bare Ru(0001), reaction Ru(acac)2(CO)2 → Ru(acac)2(CO)* + CO* (Ru(acac)2(CO)2 = bis(acetylacetonato)dicarbonylruthenium) at a full inhibitor layer of butanethiol (bound by BuSH → C4H9S* + ½ H2; 5.7 per nm²), less one molecule per cell,, 1.57 nm² cell, gas at 10 Pa by transition-state theory on rev-vdW-DF2//r2SCAN+rVV10 (remark: not checked against measurements; a higher saddle may lie on the way; a product has no bond to the surface, and might desorb; from a constrained structure, not a true saddle; other bonds change too; the inhibitors move aside, over an unknown barrier; with estimated vibrations) -> base-10 logarithm of the reverse rate coefficient in s⁻¹ at 250 °C 8.1
H-terminated Si0.5Ge0.5(100)-(2×1) (one H per dimer atom), bis(cyclopentadienyl)ruthenium adsorbed, A = 1.22 nm² per cell by transition-state theory on HSE06-D3(BJ)//r2SCAN+rVV10 (remark: not checked against measurements; one random arrangement of the alloy) -> activation energy of non-dissociative desorption at 250 °C (Arrhenius) 0.60 eV, log10 of the rate coefficient for molecular desorption in s⁻¹ at 150 °C 9.1, log10 of the rate coefficient for molecular desorption in s⁻¹ at 250 °C 10.5, log10 of the rate coefficient for molecular desorption in s⁻¹ at 350 °C 11.4, log10 of the rate coefficient for molecular desorption in s⁻¹ at 450 °C 12.0
a-Al2O3 (7.2 OH nm⁻²) bearing Ru(chd)(CO)2* from Ru(chd)(CO)3 → Ru(chd)(CO)2* + CO, reaction Ru(chd)(CO)2* + H2 → Ru(chd)(CO)2(H2) (which leaves the surface), lateral cell area 1.11 nm², under 10 Pa of gas by transition-state theory on ωB97M-V//r2SCAN+rVV10 (remark: not checked against measurements; one patch of a glass that a learned potential made; the saddle may be that of another motion; the slab has a lower form) -> log10 of the net turnover frequency in s⁻¹ at 150 °C, neglecting competing reactions -4.1, log10 of the net turnover frequency in s⁻¹ at 250 °C, neglecting competing reactions -2.5, log10 of the net turnover frequency in s⁻¹ at 350 °C, neglecting competing reactions -1.4, log10 of the net turnover frequency in s⁻¹ at 450 °C, neglecting competing reactions -0.6
hydroxylated monoclinic ZrO2(-111), with 4.5 bridging OH per nm², carrying the product of Mo(C6H6)2 → Mo(C6H6)* + C6H6, reaction Mo(C6H6)* + H2 → Mo(H2)* + C6H6 (with the co-reactant's H-H bond parted), A = 1.33 nm² per cell by ωB97M-V//r2SCAN+rVV10 (remark: not checked against measurements; the precursor's own reaction is doubtful) -> ΔE_r for non-interacting reactants going to non-interacting products 2.52 eV, E(separated products) − E(separated reactants), with the surface annealed 1.88 eV
amorphous Si3N4 with 4.3 NH2 and 4.3 NH per 100 Å² of surface, tetrakis(dimethylamido)hafnium adsorbed on a full inhibitor layer of octylphosphonic acid (bound by OctPO3H2 + NH2* → PC8H18O3* + NH3; 4.3 per nm²), A = 1.16 nm² per cell by HSE06-D3(BJ)//r2SCAN+rVV10 (remark: not checked against measurements; one patch of a glass that a learned potential made; the slab has a lower form) -> molecular adsorption energy (negative if bound) -0.59 eV
clean (110) surface of tungsten, reaction [C2H5O]* + MoF6 → F* + [C2H5O]MoF5* at a full inhibitor layer of ethanol (bound by EtOH → C2H5O* + ½ H2; 6.7 per nm²), less one molecule per cell,, A = 1.48 nm² per cell by rev-vdW-DF2//r2SCAN+rVV10 (remark: not checked against measurements; other bonds change too; the reference layer relaxed to a lower form) -> reaction energy from the separated reactants to the adsorbed products -2.27 eV, ΔE_r for non-interacting reactants going to non-interacting products -0.45 eV
bare Co(0001), reaction C6H9* + H2O → hexyne + OH* at a full inhibitor layer of 3-hexyne (bound by hexyne → C6H9* + ½ H2; 3.4 per nm²), 1.47 nm² cell, gas at 10 Pa by transition-state theory on r2SCAN+rVV10 (remark: this method missed its lab check on layers' densities and losses; a higher saddle may lie on the way) -> Arrhenius E_a of the reaction from the adsorbed state at 250 °C 0.70 eV, log₁₀ of the Arrhenius prefactor for the surface reaction starting from the adsorbed state, in s⁻¹, at 250 °C 10.1, log10 of the first-order rate constant for reaction of the adsorbed species, in s⁻¹, at 250 °C 3.3, base-10 logarithm of the reverse rate coefficient in s⁻¹ at 250 °C 3.2, base-10 logarithm of the reactive sticking coefficient, 250 °C -9.0
a-SiO2 slab with 4.1 surface OH per nm², reaction C6H15Si* + H2O → C6H16OSi + H* at a full inhibitor layer of butyl(dimethylamino)dimethylsilane (bound by SiMe2(nBu)(NMe2) + H* → SiC6H15* + C2H7N; 2.1 per nm²), lateral cell area 1.45 nm², under 10 Pa of gas by transition-state theory on rev-vdW-DF2//r2SCAN+rVV10 (remark: r2SCAN+rVV10 missed its lab check on layers' densities and losses; a higher saddle may lie on the way; one patch of a glass that a learned potential made; the slab has a lower form) -> Arrhenius E_a of the reaction from the adsorbed state at 250 °C 1.32 eV, log10 of the first-order rate constant for reaction of the adsorbed species, in s⁻¹, at 250 °C -0.4, base-10 logarithm of the reverse rate coefficient in s⁻¹ at 250 °C 0.6, base-10 logarithm of the reactive sticking coefficient, 250 °C -14.0
native oxide of molybdenum, modeled as amorphous MoO3 with 4.1 OH per nm², MoCl5 adsorbed on a full inhibitor layer of acetic acid (bound by AcOH + OH* → C2H3O2* + H2O; 4.1 per nm²), A = 1.46 nm² per cell by r2SCAN+rVV10 (remark: not checked against measurements; a structure isn't fully relaxed; one patch of a glass that a learned potential made; the reference layer relaxed to a lower form) -> molecular adsorption energy (negative if bound) -1.07 eV
amorphous TiO2 with 4.1 OH per nm², carrying the product of O-H* + Mo(MeCp)(CO)2(NO) → O-Mo(CO)2(NO)* + MeCpH, reaction Mo(CO)2(NO)* + H2 → Mo(CO)(NO)(H2)* + CO, lateral cell area 1.46 nm², under 10 Pa of gas by transition-state theory on r2SCAN+rVV10 (remark: not checked against measurements; one patch of a glass that a learned potential made; with estimated vibrations) -> log₁₀ of the Arrhenius prefactor for the surface reaction starting from the adsorbed state, in s⁻¹, at 250 °C 14.1, log10 of the first-order rate constant for reaction of the adsorbed species, in s⁻¹, at 250 °C -5.9
clean (111) surface of copper, reaction C2F3O2* + H2 → CF3COOH + H* at a full inhibitor layer of CF3COOH (bound by CF3COOH → C2O2F3* + ½ H2; 6.1 per nm²), lateral cell area 1.48 nm², under 10 Pa of gas by transition-state theory on r2SCAN+rVV10 (remark: this method missed its lab check on layers' densities and losses) -> Arrhenius E_a of the reaction from the adsorbed state at 250 °C 0.66 eV, log₁₀ of the Arrhenius prefactor for the surface reaction starting from the adsorbed state, in s⁻¹, at 250 °C 12.9, log10 of the first-order rate constant for reaction of the adsorbed species, in s⁻¹, at 250 °C 6.6, base-10 logarithm of the reverse rate coefficient in s⁻¹ at 250 °C 6.6, activation energy from the local Arrhenius slope for gaseous product desorption at 250 °C 0.80 eV, log10 of the prefactor of desorption of the gaseous product in s⁻¹ at 250 °C 18.9
Mo(110) with a (2×1) overlayer of 0.5 ML O in threefold hollow sites, MoOCl4 adsorbed, A = 1.12 nm² per cell by RPBE//r2SCAN+rVV10 (remark: not checked against measurements; a lower, reacted state exists; a structure isn't fully relaxed; includes a rearrangement of the surface) -> molecular adsorption energy (negative if bound) 0.01 eV
a-HfO2 slab with 6.7 surface OH per nm², tetrakis(dimethylamido)hafnium adsorbed on a full inhibitor layer of HCOOH (bound by HCOOH + OH* → CHO2* + H2O; 6.7 per nm²), A = 1.19 nm² per cell by r2SCAN+rVV10 (remark: one patch of a glass that a learned potential made) -> d(Hf_mol···O_inh), shortest 2.35 angstrom, z-position of the precursor Hf relative to the top heavy atom of the undisturbed layer 2.2 angstrom, Bader charge of the adsorbate 0.03 e
w-CoO(0001) with a bridging OH density of 5.7 × 10¹⁴ cm⁻² (Co native oxide model), reaction O-H* + HfCp(NMe2)3 → O-Hf(C5H5)(NMe2)2* + HNMe2 (HfCp(NMe2)3 = (cyclopentadienyl)tris(dimethylamido)hafnium), A = 1.40 nm² per cell by rev-vdW-DF2//r2SCAN+rVV10 (remark: not checked against measurements; this method nearly closes the oxide's gap) -> reaction energy from the separated reactants to the adsorbed products -2.65 eV, ΔE_r for non-interacting reactants going to non-interacting products -2.18 eV, ΔE_des (gaseous product) 0.47 eV
amorphous RuO2 film on Ru(0001) bearing 3.8 OH/nm² (model of the native oxide on Ru), reaction HfCp2Cl2 → Hf(C5H5)2Cl* + Cl* (HfCp2Cl2 = dichlorobis(cyclopentadienyl)hafnium), lateral cell area 1.57 nm², under 10 Pa of gas by transition-state theory on optB88-vdW//r2SCAN+rVV10 (remark: r2SCAN+rVV10 missed its lab check on sticking probabilities; includes a rearrangement of the surface; its electronic state is in doubt; no saddle was found; one patch of a glass that a learned potential made; the product can fall back, so it assumes a further step that takes 1 s) -> log10 of the net turnover frequency in s⁻¹ at 150 °C, neglecting competing reactions 3.0, log10 of the net turnover frequency in s⁻¹ at 250 °C, neglecting competing reactions -0.3, log10 of the net turnover frequency in s⁻¹ at 350 °C, neglecting competing reactions -2.6, log10 of the net turnover frequency in s⁻¹ at 450 °C, neglecting competing reactions -4.3
amorphous WO3 slab with a surface OH density of 4.1 per nm², modeling the native oxide on tungsten, reaction [C4H9O3P]H* + MoO2Cl2 → [C4H9O3P]MoO2Cl* + HCl at a full inhibitor layer of butylphosphonic acid (bound by BuPO3H2 + OH* → PC4H10O3* + H2O; 1.4 per nm²), A = 1.46 nm² per cell by r2SCAN+rVV10 (remark: one patch of a glass that a learned potential made) -> net Bader charge of the reacting O atom at the TS -1.49 e, net Bader charge of the reacting H atom at the TS 0.50 e, net Bader charge of the reacting Mo atom at the TS 2.63 e, net Bader charge of the reacting Cl atom at the TS -0.48 e
bare TiN(100), (ethylcyclopentadienyl)(pyrrolyl)ruthenium adsorbed on a full inhibitor layer of bis(dimethylamino)dimethylsilane (bound by SiMe2(NMe2)2 → SiC4H12N* + C2H6N*; 1.1 per nm²), 1.78 nm² cell by rev-vdW-DF2//r2SCAN+rVV10 (remark: not checked against measurements; its electronic state is in doubt) -> molecular adsorption energy (negative if bound) -0.54 eV
(0001) facet of hexagonal La2O3 bearing 10.0 hydroxyl (OH) groups per square nanometer, reaction [C6H6N]* + MoCl5 → Cl* + [C6H6N]MoCl4 at a full inhibitor layer of aniline (bound by aniline + OH* → C6H6N* + H2O; 3.3 per nm²), lateral cell area 1.20 nm², under 10 Pa of gas by transition-state theory on r2SCAN+rVV10 (remark: not checked against measurements; from a constrained structure, not a true saddle; other bonds change too; the constraint may raise the top; the slab has a lower form; the surface has many forms, and lower ones may exist; with estimated vibrations) -> base-10 logarithm of the reverse rate coefficient in s⁻¹ at 400 °C -4.5
4H-SiC(0001), with one H on each top Si atom, reaction Si-H* + HfCp(NMe2)3 → Si-Hf(C5H5)(NMe2)2* + HNMe2 (HfCp(NMe2)3 = (cyclopentadienyl)tris(dimethylamido)hafnium), 0.98 nm² cell by optB88-vdW//r2SCAN+rVV10 (remark: r2SCAN+rVV10 missed its lab check on barriers; from a constrained structure, not a true saddle; on the hexagonally stacked one of this polytype's two terraces) -> surface reaction barrier starting from the adsorbed state 1.75 eV, transition-state level, with the zero of energy at the separated reactants 0.92 eV
Si(100)-(2×1) surface with one OH and one H per dimer and all OH groups aligned on one side of the row, reaction Si-H* + RuCp2 → Si-Ru(C5H5)* + CpH (with further changes of bonds; RuCp2 = bis(cyclopentadienyl)ruthenium), lateral cell area 1.18 nm², under 10 Pa of gas by transition-state theory on rev-vdW-DF2//r2SCAN+rVV10 (remark: this method missed its lab check on sticking probabilities; other bonds change too) -> log10 of the net turnover frequency in s⁻¹ at 150 °C, neglecting competing reactions -17.6, log10 of the net turnover frequency in s⁻¹ at 250 °C, neglecting competing reactions -14.1, log10 of the net turnover frequency in s⁻¹ at 350 °C, neglecting competing reactions -11.7, log10 of the net turnover frequency in s⁻¹ at 450 °C, neglecting competing reactions -9.9
bare cubic TaN(100), distorted, tetrakis(ethylmethylamido)hafnium adsorbed, 1.54 nm² cell, gas at 10 Pa by transition-state theory on optB88-vdW//r2SCAN+rVV10 (remark: not checked against measurements; a structure isn't fully relaxed; its electronic state is in doubt; the ideal slab's distortion is peculiar to this cell) -> log10 of the equilibrium site occupancy (fraction of sites) by the intact molecule at 250 °C, neglecting reactions 0.0
bare NiSi(010) slab cut from the Pnma cell with b as its shortest edge, reaction Hf(NMe2)4 → C8H23HfN4* + H* (by C-H scission; Hf(NMe2)4 = tetrakis(dimethylamido)hafnium), A = 1.13 nm² per cell by optB88-vdW//r2SCAN+rVV10 (remark: not checked against measurements; the slab has a lower form) -> reaction energy from the separated reactants to the adsorbed products -1.99 eV
Ge(100) (2×1) reconstructed surface with every dimer atom capped by one H, MoF6 adsorbed, lateral cell area 1.28 nm², under 10 Pa of gas by transition-state theory on HSE06-D3(BJ)//r2SCAN+rVV10 (remark: not checked against measurements; an electron probably moves on adsorption; its electronic state is in doubt) -> log10 of the equilibrium site occupancy (fraction of sites) by the intact molecule at 250 °C, neglecting reactions -4.8
hydroxylated rutile SnO2 (110) slab with 4.7 terminal OH/nm² and 4.7 bridging OH/nm², reaction O-H* + MoCl5 → O-MoCl4* + HCl at a full inhibitor layer of (dimethylamino)trimethylsilane (bound by SiMe3(NMe2) + H* → SiC3H9* + C2H7N; 2.3 per nm²), A = 1.29 nm² per cell by rev-vdW-DF2//r2SCAN+rVV10 (remark: not checked against measurements; sensitive to the slab's thickness) -> ΔE_r for non-interacting reactants going to non-interacting products 1.64 eV